Computed values

Formula; Symmetry; Functional; Reflectivity (450 nm) [%]; Reflectivity (550 nm) [%]; Reflectivity (633 nm) [%]; Reflectivity (650 nm) [%]
CaLaPt2Zn4; Amm2; r²SCAN; 52; 53; 59; 59